First-principles data

Q: What does r2SCAN give for CaCuF5 (P21/c)?
A: The mean electron mass is 5.50 electron masses.

Task: estimate the r2SCAN+rVV10 result for ZrOSCl6 (#14).
Answer: energy of formation -1.5 eV per atom

Task: estimate the r2SCAN+rVV10 result for C12H8CuN6O7 (#15).
Answer: gap slope with pressure 23.6 meV/GPa, computed gap slope with log volume -0.46 eV, computed least direct gap slope with log volume 0.48 eV and hydrostatic bulk modulus 19.7 GPa

Task: estimate the r2SCAN result for NbV2Ga4 (I4/mmm).
Answer: net moment 0.0 μB per atom

Task: estimate the r2SCAN+rVV10 result for KInBr4 (#52).
Answer: energy of formation -1.3 eV per atom

Q: What does r2SCAN give for TiFe2P2 (P-3m1) (remark: With all its spins parallel, the crystal lies 35 meV per spin above this order in r2SCAN, which is far more than in the model. So its spins don't follow the model, and none of these values can be relied on)?
A: The mean spins with what they induce (Fe) is 2.14 μB.

Task: estimate the r2SCAN+rVV10 result for C22H24Eu2O16 (P-1).
Answer: bulk over shear modulus 2.54, longitudinal sound speed 4.50 km/s, transverse sound speed 2.28 km/s, mean sound speed 2.56 km/s, Debye temperature 357 K and minimum lattice thermal conductivity 1.1 W/(m K)

Task: estimate the r2SCAN result for Ba2In15Bi2 (#166).
Answer: plasma frequency 4.32 eV, rms Fermi velocity 6.79 ×10⁵ m/s, resistivity times mean free path 19.3 ×10⁻¹⁶ Ω m², lowest plasma frequency 4.08 eV, highest plasma frequency 4.76 eV and resistivity times mean free path along best axis 16.5 ×10⁻¹⁶ Ω m²

Task: estimate the r2SCAN result for Ti2Co3Pt3 (#47).
Answer: bulk modulus 215 GPa

Q: What does r2SCAN+U give for usovite-type Ba2CaCuFe2F14?
A: The gap slope with pressure is -68.9 meV/GPa, the computed gap slope with log volume is 3.93 eV, the computed least direct gap slope with log volume is 3.93 eV, the log moment slope with log volume is 0.01 and the hydrostatic bulk modulus is 57.1 GPa.

Q: What does r2SCAN give for MoSb2S (#12)?
A: The plasma frequency is 2.27 eV, the rms Fermi velocity is 5.78 ×10⁵ m/s, the resistivity times mean free path is 68.6 ×10⁻¹⁶ Ω m², the lowest plasma frequency is 0.37 eV, the highest plasma frequency is 3.71 eV and the resistivity times mean free path along best axis is 28.9 ×10⁻¹⁶ Ω m².

Q: What does r2SCAN give for Ta2FeNiSn2 (I-42d)?
A: The mean Bader charge (Ta) is 1.14 e, the mean Bader charge (Fe) is -0.96 e, the mean Bader charge (Ni) is -1.12 e and the mean Bader charge (Sn) is -0.10 e.

Task: estimate the r2SCAN+rVV10 result for 119Sn Mössbauer spectroscopy of SnSbSe4 (#10).
Answer: isomer shift against CaSnO3 or SnO2 (Sn) 1.41 mm/s, quadrupole splitting (Sn) -0.08 mm/s, field gradient Vzz (Sn) 0.93 ×10²¹ V/m² and field gradient's asymmetry (Sn) 0.06

Task: estimate the r2SCAN result for Sc3RuIr2 (P-3m1).
Answer: interband ε2 (0.5 eV) 27, interband ε2 (0.75 eV) 9.6, interband ε2 (1 eV) 19, interband ε2 (1.25 eV) 32, interband ε2 (1.5 eV) 26 and interband ε2 (2 eV) 13

Task: estimate the r2SCAN+U+rVV10 result for CsCuVCl6 (#5).
Answer: energy of formation -1.4 eV per atom

Q: What does r2SCAN give for Cs2Mn3ScF12 (#166)?
A: The mean spins with what they induce (Mn) is 4.65 μB.